{"formula": "single Cu adatom at an Si-substituted B-type step of Cu(111), with every second edge atom replaced by Si", "xc": "r²SCAN+rVV10", "remark": "this method missed its lab check on barriers; the added element's arrangement is assumed", "terrace migration energy for hopping, upper terrace [eV]": 0.112, "E_a for hopping along the step foot [eV]": 0.529, "E_a for step descent by hopping (initial state at the upper step edge) [eV]": 0.355, "step-edge (Ehrlich–Schwoebel) barrier for interlayer hopping, descent saddle minus terrace saddle [eV]": 0.344, "activation energy for step descent via the exchange mechanism, starting at the upper edge [eV]": 0.187, "additional step-edge barrier for exchange descent, taken as descent saddle energy minus terrace saddle energy [eV]": 0.177}
{"formula": "a single Ir adatom at an A step (with a square microfacet), with Mn in every second site of its edge, of Ir(111)", "xc": "RPBE", "remark": "the same calculation in r2SCAN+rVV10 missed its lab check on barriers; the adatom is metastable, as it's lower once it enters or rearranges the surface; the added element's arrangement is assumed", "terrace migration energy for hopping, upper terrace [eV]": 0.421, "E_a for hopping along the step foot [eV]": 1.291, "E_a for step descent by hopping (initial state at the upper step edge) [eV]": 0.822, "step-edge (Ehrlich–Schwoebel) barrier for interlayer hopping, descent saddle minus terrace saddle [eV]": 0.070, "activation energy for step descent via the exchange mechanism, starting at the upper edge [eV]": 0.173, "additional step-edge barrier for exchange descent, taken as descent saddle energy minus terrace saddle energy [eV]": -0.579}